First-principles data

At the HSE06 under pressure (with r2SCAN+rVV10's cells and pressures) level, Rb3DyO3 (space group C2/m) (remark: 4f levels left out) shows a dE_g/d ln V of the lowest direct gap (HSE06) of -1.72 eV.
According to HSE06 under pressure (with r2SCAN's cells and pressures), Rb2CN2 (rubidium cyanamide) (space group C2/m) has a dE_g/d ln V of the lowest direct gap (HSE06) of -5.07 eV.
At the HSE06 under pressure (with r2SCAN+rVV10's cells and pressures) level, Ho3ScO6 (space group R-3) (remark: 4f levels left out) shows a dE_g/d ln V of the lowest direct gap (HSE06) of -5.64 eV.